Calculated properties

According to HSE06-D3(BJ)//r2SCAN+rVV10, the etch step (*Si)2(*SiH)Si• + ClF3(g) → (*Si)2(*SiH)SiF + ClF2(g) (the dangling bond taking F from ClF3) on dimerized Si(100)-(2×1) with one terminal Si-H bond per dimer atom (1.18 nm² cell) (remark: its k-points omit Γ, so the gap may be too wide) has a calculated Eg of the thin slab before reaction, surface states included of 1.48 eV, an energy of the highest occupied state of the initial slab, referenced to vacuum of -5.30 eV and a slab LUMO energy vs. vacuum before the reaction step of -3.83 eV.
At the HSE06-D3(BJ)//r2SCAN+rVV10 level, the etch step (*N)(*O)2SiF + H2O(g) → (*N)(*O)SiF(OH) + *OH (H2O breaking the Si-O back bond) on amorphous Si2N2O with 1.7 NH2, 3.4 OH and 3.4 NH per nm² (at the Si that starts bonded to F at 1.59, O at 1.62, O at 1.62 and N at 1.70 Å, whose 1.62 Å bond breaks, 1.18 nm² cell) (remark: its edge-sharing tetrahedra may be unusually reactive; one patch of a glass that a learned potential made; one site of one small amorphous model; the surface is metastable, as it has a lower form) shows a calculated band gap of the thin slab with adsorbed products, including surface states of 5.32 eV.